Computed values

DFT-HSE06 gives the (11-20) Ca2BiSb surface (space group R3m) (9.8 Å thick film) an IP of 4.06 eV. optB88-vdW predicts that the (100) surface of CsRb4I5 (space group Immm) (7.8 Å film) has an IP of 5.16 eV. DFT-r2SCAN gives the (010) Pb3SeTe2 surface (space group Pmmn) (12.7 Å thick film) an IP of 4.70 eV. DFT-HSE06 predicts that a (110) slab of AgBSe2 (around 8 Å in thickness, indices relative to the ordered structure's axes, outermost Se exchanged for Te) has an IP of 5.67 eV. r2SCAN+SOC gives the (100) BaLaS2F surface (space group P4/nmm) (6.3 Å thick film) an IP of 4.23 eV. optB86b-vdW predicts that a 2D slab of CdBr2 (space group R-3m) (layer count 2) has an IP of 7.36 eV. DFT-HSE06 gives the (110) surface of Fr2RbLuF6 (space group Fm-3m) (10.2 Å film) an IP of 8.45 eV. r2SCAN+D3(BJ)-ATM predicts that the (100) KHg2AlS4 surface (space group I222) (12.8 Å thick film) has an IP of 6.26 eV. DFT-HSE06 predicts that a 2D slab of ZrTeS4 has an IP of 6.45 eV. DFT-PBEsol gives the (010) Ag2ZnGeS4 surface (space group Pmn2_1) (13.9 Å thick film) an IP of 5.25 eV. HLE16 gives the (010) Ba2SiO4 surface (space group P2_1/m) (14.2 Å thick film) an IP of 6.56 eV. In the lab, ZnTe (F-43m) shows an ionisation energy of 5.79 eV. BEEF-vdW gives the (010) ZnTe surface (space group Pmmn) (19.8 Å thick film) an IP of 5.31 eV. r2SCAN+D3(BJ)-ATM gives the (010) surface of RbAgH2Br4 (space group I222) (8.1 Å film) an IP of 6.04 eV. AM05 predicts that the (001) TeSe surface (space group P2_12_12_1) (11.2 Å thick film) has an IP of 4.61 eV. N12-SX gives the (10-10) surface of MgCd2Se3 (space group P-3m1) (10.3 Å film) an IP of 5.21 eV. DFT-r2SCAN gives the (100) surface of K3H2F (space group Immm) (9.7 Å film) an IP of 3.68 eV. DFT-HSE06 predicts that a 2D slab of ordered In0.5Al0.5Cl3 has an IP of 8.95 eV. WC predicts that the (001) surface of ScSeS (space group C2/m) (10.1 Å film) has an IP of 5.12 eV. GAM predicts that a 2D slab of InSbSe (space group Pm) (1-layer-thick film) (remark: doubtful) has an IP of 5.08 eV. SCAN+rVV10 gives the (11-20) In3Al2N4As surface (space group R3m) (5.3 Å thick film) an IP of 5.09 eV. revTPSS predicts that the (010) LaAlO3 surface (space group C2/c) (9.8 Å thick film) has an IP of 5.26 eV. DFT (LDA) gives the (001) RbBeF3 surface (space group P2_12_12_1) (12.5 Å thick film) an IP of 7.17 eV. DFT-r2SCAN predicts that the (100) K3InBr4 surface (space group I4/mmm) (13.1 Å thick film) has an IP of 4.74 eV. As measured, TiO2 (anatase, I41/amd) has an ionisation energy of 7.3 eV (valence band maximum relative to vacuum). DFT-PBEsol predicts that the (010) brookite TiO2 surface (4.6 Å thick film) has an IP of 8.09 eV.